GaInPSb in Pmm2 was studied in PBE (remark: doubtful: it includes the strain energy of another functional's geometry), where its E_mix (ref. Ga2PSb and In2PSb, both P-4m2) equals 15.41 meV/atom.